Calculated properties

When As on the Te site (As(Te)) (next to 4 Cd) in ordered Cd0.6Hg0.4Te in I-4m2 (10% As doping) is calculated with PBE+D3, the calculated energy of the lowest unoccupied state relative to the highest occupied state is 0.000 eV.
When a neutral Mo interstitial in WMoS4 in P-6m2 (24-atom cell) is calculated with hybrid DFT (HSE06), the calculated energy of the lowest unoccupied state relative to the highest occupied state is 0.000 eV.